isolated slab with 6 metal-atom layers built from bulk P42/nmc ZrO$_2$ in the (001) orientation, hkl in the 3.6 × 3.6 × 5.2 Å cell setting, O → 2 F substitution at a coverage of 2 per 26 Å² on each surface by one-shot HSE06 on r2SCAN+rVV10 orbitals and geometries (remark: not checked against measurements; the bare film is only metastable; it may have no barrier to the lower form; only metastable) -> reaction energy relative to the bare film per O replaced by 2 F, consuming HF and releasing H$_2$O (negative if favorable) -1.700 eV, IE shift vs. bare film (from bulk E$_v$, avg. of both faces) 0.60 eV
amorphous In-Zn-O with In:Zn = 1:1, O atom (bonded to 2 In and 2 Zn; 2.99 Å from the defect) at an O vacancy holding one H (charge -1; as H on metal; the missing O was bonded to 1 In and 3 Zn; nearest metals Zn at 2.2 Å, Zn at 2.2 Å, Zn at 2.2 Å, In at 2.3 Å and Zn at 2.7 Å) by r2SCAN (remark: such values missed their lab check; a learned potential made the glass; it may ionize in a larger cell; metals trap two of the electrons, and in HSE06 such forms are almost never as stable as charge +1) -> C_Q (e²qQ/h) of ¹⁷O 0.87 MHz, quadrupolar asymmetry 0.78
Q³ α-cristobalite SiO$_2$(101) surface (4.9 SiOH nm⁻²), band of the O-H stretch of weakly hydrogen-bonded OH bonded to Si (mixed with the O-H stretch of OH bonded to Si; one mode per cell) at the reacting site after the step B-O-H* + HfCl4 → B-O-HfCl3* + HCl (earlier: BCl3 binds at O-H and loses Cl as HCl, then H2O replaces the grafted group's Cl with OH, releasing HCl (twice)), slab model with a cell area of 1.6 nm² by PBEsol (remark: the product may have lower forms) -> mean internuclear distance r of the bonds taking part in the stretch 0.980 Å
amorphous Al2O3 on amorphous InGa3Zn2O8, O atom (bonded to 2 Al at 1.80 to 1.88 Å, 1 Ga at 1.86 Å and 1 Zn at 1.99 Å; 4.6 Å from the defect's centre; 0.1 Å into the amorphous Al2O3 from the interface) at an O vacancy (charge +2; 0.2 Å into the amorphous InGa3Zn2O8 from the interface) in a stack by HSE06 ΔSCF (remark: atoms' shifts narrowly missed their lab check; one small model of the interface; includes a wider rearrangement of the stack) -> O 1s CLS vs. mean BE inside defect-free a-Al$_2$O$_3$ 0.92 eV
an α-In2Se3-type monolayer of AlGaTe3 (Te-Al-Te-Ga-Te from the bottom), the polar form is the one with its fourfold metal below, in a form with sixfold metals and the middle anion off-centre, on its own relaxed lattice by r2SCAN (remark: not checked against measurements; the gap closes away from the polar form, so it's sensitive to the k-mesh; the polar form is unstable) -> relative energy with respect to the polar structure 10.75 meV per 5-atom cell
amorphous InGaZnO_x (In/Ga/Zn molar ratio 1/4/1), O atom (bonded to 3 Ga; to 3 Ga and 1 Zn without the defect; 3.55 Å from the defect) at an O vacancy holding one H (charge +1; as H on metal; the missing O was bonded to 1 In, 1 Ga and 2 Zn; nearest metals Zn at 1.9 Å, Zn at 1.9 Å, In at 2.2 Å, Ga at 2.5 Å and Ga at 3.6 Å) by r2SCAN (remark: such values missed their lab check; a learned potential made the glass) -> C_Q (e²qQ/h) of ¹⁷O 5.17 MHz, quadrupolar asymmetry 0.70
tetragonal PbTiO$_3$ (#99), calcium substituting for titanium by HSE06 -> nearest-neighbour distance d$_{NN}$ of Ca (neighbour: O), charge 0 2.21 Å, off-center displacement of Ca (charge state 0) 0.07 Å, nearest-neighbour distance d$_{NN}$ of Ca (neighbour: O), charge -2 2.18 Å, off-center displacement of Ca (charge state -2) 0.13 Å
layered hexagonal (held flat) Al0.75Sc0.25N with C on 2.08% of the anion sites and O on 2.08% of the anion sites, 0 GPa, Al$_{36}$Sc$_{12}$CN$_{46}$O quasirandom supercell, single configuration by HSE06 on r2SCAN+rVV10 geometries (remark: not checked against measurements) -> energy above the wurtzite phase 110.8 meV per formula unit